DFT results

When the Sc_Si defect in diamond cubic Si (in the q = +1 charge state) is calculated with r²SCAN (remark: such values missed their lab check; one k-point can split like atoms by about 0.3 eV; the frozen core may make Si's shifts 10 to 20% too large), the initial-state Si 2p binding-energy shift from the perfect crystal (mean over 3 atoms 4.4 Å from the defect's centre) is 0.29 eV and the initial-state Si 2p binding-energy shift from the perfect crystal (one atom 5.5 Å from the defect's centre) is 0.41 eV.